| Formula | System | Method | Remark | Result |
|---|---|---|---|---|
| extra H atom at the dangling bond of a C atom bound to three Si atoms near the interface in model 3 of SiO2 on the (0001) and (000-1) faces of 4H-SiC | 4H-SiC(000-1) C-face/SiO2, interface no. 2, 0.9 Å on the semiconductor side | DFT (r2SCAN) | one site in one model; a lower structure may be missing; the same calculation in HSE06 missed its lab check | binding energy (positive if bound) relative to a free H atom (charge 0 before and after) 4.43 eV; binding energy (positive if bound) relative to a free H atom (Fermi level at the VBM of 4H-SiC) 4.43 eV; binding energy (positive if bound) relative to a free H atom (Fermi level at mid-gap of 4H-SiC) 4.43 eV; binding energy (positive if bound) relative to a free H atom (Fermi level at the CBM of 4H-SiC) 3.22 eV |
| Si on Ga's site with added H near the interface of pseudomorphic Al0.25Ga0.75N on GaN(0001) | 4.2 Å into the Al0.25Ga0.75N from interface 1, the Ga face, (0001), of GaN against Al0.25Ga0.75N | DFT (r2SCAN) | one site in one model; the passivant doesn't stay bonded at the defect; its depth differs with its charge; not checked against measurements | binding energy (positive if bound) relative to a free H atom (Fermi level at the VBM of GaN) 2.29 eV; binding energy (positive if bound) relative to a free H atom (Fermi level at mid-gap of GaN) 1.10 eV |
| C on Ga's site with added H near the interface of SiO2 on the polar faces of GaN | in the GaN, 3.7 Å away from interface 1 with SiO2, gallium face (0001) | HISS | one site in one model; the passivant doesn't stay bonded at the defect; not checked against measurements | binding energy (positive if bound) relative to a free H atom (charge +2 before and after) 4.40 eV; binding energy (positive if bound) relative to a free H atom (charge +1 before and after) 2.75 eV; binding energy (positive if bound) relative to a free H atom (Fermi level at the VBM of GaN) 4.40 eV; binding energy (positive if bound) relative to a free H atom (Fermi level at mid-gap of GaN) 3.17 eV |
| C_O-H complex near the a-Al2O3/a-InGa3Zn2O8 interface | 1.8 Å into the a-InGa3Zn2O8 from interface 1 | HISS | one site in one model; includes a wider rearrangement of the stack; an unsure charge correction; its depth differs with its charge; not checked against measurements | binding energy (positive if bound) relative to a free H atom (Fermi level at the CBM of amorphous InGa3Zn2O8) 2.38 eV |
| V_O with added H near the a-HfO2/a-SiO2 interface | 2.7 Å into the a-HfO2 from interface 1 | DFT (r2SCAN) | one site in one model; includes a wider rearrangement of the stack; a lower structure may be missing; the passivant doesn't stay bonded at the defect; not checked against measurements | binding energy (positive if bound) relative to a free H atom (charge +2 before and after) 1.02 eV |
| C_O-H complex near the a-HfO2/a-In3GaZn2O8 interface | 6.4 Å into the a-In3GaZn2O8 from interface 2 | DFT (r2SCAN) | one site in one model; includes a wider rearrangement of the stack; not checked against measurements | binding energy (positive if bound) relative to a free H atom (charge +4 before and after) 0.88 eV |
| N vacancy complexed with added hydrogen near the interface of a Si3N4 film with its Si(001) substrate | 0.3 Å into the a-Si3N4 from interface 1 | HISS | one site in one model; the defect moves or rebonds away from this site; includes a wider rearrangement of the stack; not checked against measurements | binding energy (positive if bound) relative to a free H atom (charge +1 before and after) 1.38 eV |
| an O vacancy with added H near the interface of Al2O3 on Al0.25Ga0.75N(0001) | 0.8 Å into the amorphous Al2O3 from interface 1, the Ga face, (0001), of Al0.25Ga0.75N against Al2O3 | DFT (r2SCAN) | one site in one model; a nearby site is lower; a lower state of another sort isn't counted; a lower structure may be missing; not checked against measurements | binding energy (positive if bound) relative to a free H atom (Fermi level at mid-gap of Al0.25Ga0.75N) 3.22 eV |
| C on As's site with added H near the interface of Al2O3 on As-terminated In0.5Ga0.5As(001) | at a depth of 3.8 Å in In0.5Ga0.5As, measured from interface 1 between its upper As-terminated (001) face and Al2O3 | hybrid DFT (HSE06) | one site in one model; not checked against measurements | binding energy (positive if bound) relative to a free H atom (charge -1 before and after) 2.28 eV; binding energy (positive if bound) relative to a free H atom (Fermi level at the VBM of In0.5Ga0.5As) 3.40 eV; binding energy (positive if bound) relative to a free H atom (Fermi level at mid-gap of In0.5Ga0.5As) 3.14 eV; binding energy (positive if bound) relative to a free H atom (Fermi level at the CBM of In0.5Ga0.5As) 2.88 eV |
| C_O-H complex near the a-HfO2/a-InGa3Zn2O8 interface | 0.1 Å into the a-HfO2 from interface 1 | hybrid DFT (HSE06) | one site in one model; includes a wider rearrangement of the stack; not checked against measurements | binding energy (positive if bound) relative to a free H atom (charge 0 before and after) 2.77 eV |
| N_O-H complex near the a-SiO2/a-InGaZnO4 interface | 1.3 Å into the a-InGaZnO4 from interface 1 | HISS | one site in one model; includes a wider rearrangement of the stack; an unsure charge correction; the passivant doesn't stay bonded at the defect; not checked against measurements | binding energy (positive if bound) relative to a free H atom (charge +5 before and after) 3.45 eV; binding energy (positive if bound) relative to a free H atom (charge +4 before and after) 3.32 eV; binding energy (positive if bound) relative to a free H atom (Fermi level at the VBM of amorphous InGaZnO4) 6.33 eV; binding energy (positive if bound) relative to a free H atom (Fermi level at mid-gap of amorphous InGaZnO4) 4.56 eV |
| O on N's site with added H near the interface of Al2O3 on GaN(0001) | in the GaN, 4.1 Å away from interface 1 with Al2O3, gallium face (0001) | hybrid DFT (HSE06) | one site in one model; the passivant doesn't stay bonded at the defect; not checked against measurements | binding energy (positive if bound) relative to a free H atom (Fermi level at the CBM of GaN) 1.63 eV |
| B occupying a lattice site of Si with additional H near the interface between a film of HfO2 and its Si(001) substrate | a-HfO2 region, 0.0 Å from interface 1 (top face of Si(001) facing HfO2) | HISS | one site in one model; the passivant doesn't stay bonded at the defect; not checked against measurements | binding energy (positive if bound) relative to a free H atom (charge 0 before and after) 3.24 eV; binding energy (positive if bound) relative to a free H atom (charge -1 before and after) 1.43 eV; binding energy (positive if bound) relative to a free H atom (Fermi level at the CBM of Si) 2.52 eV |
| O vacancy with extra H near the In-terminated InAs(001)/Al2O3 interface | 0.4 Å into the amorphous Al2O3 from interface 1, the upper cation-terminated (001) face of InAs against Al2O3 | hybrid DFT (HSE06) | one site in one model; includes a wider rearrangement of the stack; not checked against measurements | binding energy (positive if bound) relative to a free H atom (charge +1 before and after) 2.96 eV |
| an As vacancy with added H near the interface of Al2O3 on As-terminated GaAs(001) | 0.7 Å into the GaAs from interface 1, the upper As-terminated (001) face of GaAs against Al2O3 | DFT (r2SCAN) | one site in one model; includes a wider rearrangement of the stack; the defect moves or rebonds away from this site; not checked against measurements | binding energy (positive if bound) relative to a free H atom (Fermi level at the CBM of GaAs) 3.21 eV |